DFT results

We ran PBEsol + Boltzmann transport with a constant relaxation time on Ti2AlC MAX phase [P63/mmc] (r2SCAN structure) (remark: the same calculation in r2SCAN missed its lab check on Hall coefficients for a constant mean free path; so anisotropic that a polycrystal's value can lie far from the mean) and found that its ordinary R$_H$ (B ∥ a, B → 0, 295 K) is -5.99 ×10⁻¹⁰ m³/C, its initial slope dρ_H/dB of the ordinary Hall resistivity at 295 K for B ∥ c (negative if electron-like) is 0.984 ×10⁻¹⁰ m³/C and its directionally averaged low-field Hall coefficient R$_0$ at T = 295 K is -3.67 ×10⁻¹⁰ m³/C.
We ran CCSD(T)//ωB97X-D3(BJ) on the gas-phase dissociative electron attachment e⁻ + SeH(NEtMe) → SeH + NEtMe⁻ (remark: not checked against measurements) and found that its thermochemical threshold E$_{th}$(0 K) is 1.41 eV.